Computed values

Formula; Symmetry; System; Functional; Lattice thermal conductivity in its best direction at 450 K by the Boltzmann equation in r2SCAN [W/(m K)]; Mean lattice thermal conductivity with one isotope of each element at 450 K by the Boltzmann equation in r2SCAN [W/(m K)]; Share of the heat-carrying phonons' scattering that is by four-phonon collisions at 450 K by the Boltzmann equation in r2SCAN [%]; Free path beyond which half of the heat is carried at 450 K by the Boltzmann equation in r2SCAN [nm]
Rb5TaCu2P4; P-1; temperature: 450; r²SCAN; 0.57; 0.43; 13; 8.7